NaCuVF7 (C2/c)
functional: hybrid DFT (HSE06)
formation enthalpy: -2.74 eV atom⁻¹